First-principles data

## SiH3(NMe2) adsorbed on hydroxylated bixbyite In2O3(111), with 3.4 bridging OH per nm², coverage 0.56 per nm², reacted: split into SiC2H8N (on O) and H (on O), 1 Si-H bond opened
RPBE-D3//r2SCAN+rVV10 results
remark: not checked against measurements; electrons probably enter the slab's conduction band, so it's sensitive to the cell and method; other products may be lower
energy of reactive adsorption from the gas phase, negative for exothermic adsorption: -1.75 eV

## clean Ru(0001), reaction Ru(cymene)(chd) → C16H21Ru* + H* (by C-H scission; Ru(cymene)(chd) = (1,3-cyclohexadiene)(p-cymene)ruthenium) at a full inhibitor layer of aniline (bound by aniline → C6H6N* + ½ H2; 1.9 per nm²), less one molecule per cell,, cell footprint 1.57 nm²
rev-vdW-DF2//r2SCAN+rVV10 results
remark: not checked against measurements
adsorbed-product state energy with respect to the isolated reactants: -2.06 eV

## GaMe3 adsorbed on Mo(110), with half a layer of O in threefold hollows (2×1), coverage 0.89 per nm², reacted: split into GaC2H6 (on O) and CH3 (on Mo), 1 Ga-C bond opened
vdW-DF2 results
remark: not checked against measurements; other products may be lower
energy of reactive adsorption from the gas phase, negative for exothermic adsorption: -1.10 eV

## h-BN (P63/mmc), interstitial Ru, with the pure elements as reservoirs
HSE06 results
remark: a lower state may be missing; a hybrid suits this metal reservoir poorly; not checked against measurements
formation energy with the Fermi level at midgap: 4.49 eV
stable charge state q at midgap EF: 1 e
defect formation energy of the +2 charge state for EF at the valence band edge: 0.15 eV
defect formation energy of the +1 charge state for EF at the valence band edge: 1.73 eV
defect formation energy of the 0 charge state for EF at the valence band edge: 4.53 eV
defect formation energy of the -1 charge state for EF at the valence band edge: 9.26 eV

## HfO2 (polar orthorhombic, No. 29) doped with Ca and Mo on 6.25% and 6.25% of the cation sites respectively, zero stress, single Hf28Ca2Mo2O64 SQS, homogeneous polarization switching via the tetragonal phase
LDA results
remark: not checked against measurements
ferroelectric switching energy barrier: 44.1 meV per formula unit
E_reversed − E_initial (dopants fixed in place): -8.0 meV per formula unit
switched charge density along c divided by two (Ps): 56.5 μC cm⁻²

## product complex of the gas-phase silylation NiCp2 + SiH4 → Ni(SiH3)Cp + CpH, multiplicity = 3
ωB97M-V//ωB97X-D3(BJ) results
remark: not checked against measurements
relative enthalpy ΔH at 298 K (isolated reactants taken as zero): 106.3 kJ mol⁻¹

## single molybdenum adatom on Ta(110) whose surface layer is a quarter Al
transition-state theory on PBEsol with r2SCAN+rVV10's prefactor results
remark: not checked against measurements; the added element's arrangement is assumed; the prefactor is assumed, and may be tenfold off
exchange frequency per pathway with a surface atom at 25 °C: 2.5e-12 s⁻¹
exchange frequency per pathway with a surface atom at 100 °C: 2e-07 s⁻¹
exchange frequency per pathway with a surface atom at 250 °C: 0.079 s⁻¹
exchange frequency per pathway with a surface atom at 400 °C: 100 s⁻¹

## the gas-phase dissociation B(NMe3) → B + NMe3
B2GP-PLYP-D3(BJ)//ωB97X-D3(BJ) results
remark: not checked against measurements
bond dissociation energy (BDE) at 0 K: 0.91 eV

## amorphous In-Ga-Zn-O (In:Ga:Zn = 1:3:6), Ga atom (bonded to 4 O; 2.21 Å from the defect) at interstitial H (charge -1; as H on metal; nearest metals Ga at 1.7 Å, Zn at 1.8 Å, Ga at 2.2 Å, Ga at 2.6 Å and In at 3.5 Å)
LAK on r2SCAN geometries results
remark: such values missed their lab check; a learned potential made the glass; usually not the lowest form at this charge
⁷¹Ga quadrupole coupling constant (C_Q): 11.4 MHz

## β-gallium oxide (C2/m, no. 12), interstitial carbon (C_i), μ_tot(q = 0) = 0 μB, μ_tot(q = -1) = 1 μB, q = 0 in a metastable atomic configuration
r2SCAN + one-dimensional multiphonon theory with HSE06 coupling results
remark: a lower electronic state was found; one vibration describes it poorly; the host also self-traps holes; other routes probably dominate; such values missed their lab check badly, and real capture can be far faster
direct non-radiative multiphonon capture cross-section for holes at 300 K, defect initially in charge state -1: 2.2e-18 cm²

## SiO2 (amorphous, Si-CH3 coverage 4.1 nm⁻²), I atom (bonded to Si of the surface) of reacted HfI4 (split into HfI3 (on O) and I (on Si)), 0.69 nm⁻² coverage
HSE06 ΔSCF on r2SCAN+rVV10 geometries results
remark: its lab check passed, but had no case like this; one small patch, and a learned potential made the glass; other products may be lower
binding energy Eb of the iodine 3d5/2 level with respect to the vacuum level of the surface without adsorbates (calibrated to one measured line): 624.98 eV

## Si(110) surface with all other sites capped by H, band of the symmetric Si-Cl stretch of Cl bonded to Si (mixed with the Si-Si stretch of SiH bonded to two Cl and Si; one mode per cell) at the reacting site after the step SiHCl3(g) → SiHCl2* + Cl* (at two bonded surface atoms (bare Si and bare Si)), cell covering 1.3 square nanometres
PBEsol results
remark: not checked against measurements; the product may have lower forms; rough, from few k-points
IR intensity per cell summed over both in-plane directions: 8.8 km/mol